[r2SCAN] Hf2ScZr7 (Immm): states at the Fermi level = 0.94 per eV per atom